First-principles data

At the GGA-PBEsol level, the (11-20) surface of Zr4AlC2Sb (P-6m2) (5.0 Å film) shows a calculated bandgap of 0.00 eV.
At the r²SCAN level, the (10-10) face of rhombohedral intermetallic MgScPd4Ga2 (#166) (5.1 Å thin film) shows a calculated bandgap of 0.00 eV.
According to sX-LDA, triclinic ScPS4 (#2) has a calculated bandgap of 2.41 eV.
According to HSE, rhombohedral intermetallic Sc4Rh2CuZn (#166) has a calculated bandgap of 0.00 eV.
According to HISS, cubic Mn2FeGe (manganese iron germanide) (#216) has a calculated bandgap of 0.00 eV.
At the GGA-PBEsol level, monoclinic GaAlSb2 (gallium aluminum antimonide) (#8) shows a calculated bandgap of 0.42 eV.
According to evGW0@PBEsol, monoclinic GaAlSbAs (#8) has a calculated bandgap of 0.93 eV.
At the HSE level, the (001) face of cubic intermetallic MoPd12 (#204) (3.7 Å thin film) shows a calculated bandgap of 0.00 eV.
At the GGA-PBEsol level, tetragonal intermetallic Sc4AgCu (#123) shows a calculated bandgap of 0.00 eV.
At the HISS level, the (100) surface of LaRuGe (P4/nmm) (17.2 Å film) shows a calculated bandgap of 0.00 eV.
According to GGA-PBEsol, the (001) face of tetragonal ZrCoGe (zirconium cobalt germanide) (#129) (19.2 Å thin film) has a calculated bandgap of 0.00 eV.
At the GW (G₀W₀@r2SCAN) level, orthorhombic CdZnTe2 (cadmium zinc telluride) (#26) shows a calculated bandgap of 2.01 eV.
According to HSE12s, the (010) face of monoclinic GdScO3 (gadolinium scandium oxide) (#11) (7.7 Å thin film) has a calculated bandgap of 4.69 eV.
At the GW (G₀W₀@r2SCAN) level, the (100) face of orthorhombic Cu2SiSSe2 (#36) (11.4 Å thin film) shows a calculated bandgap of 2.48 eV.
According to rVV10, a sheet of monoclinic Hf2SnS5Se (#8) (1 layer thick) has a calculated bandgap of 0.73 eV.
According to GGA-PBEsol, the (10-10) surface of KCrS2 (P-3m1) (9.3 Å film) has a calculated bandgap of 0.25 eV.